DFT results

Compound & Symmetry & System & Method & Result \\
\hline
TiAu$_{4}$(101) surface & I4/m, #87 & 16.9 Å thick film & r²SCAN & surface energy 1.54 J m⁻² \\
Mg$_{4}$TiIn & Amm2, #38 & - & GGA-PBEsol & average volume per atom 21.1 Å³ per atom \\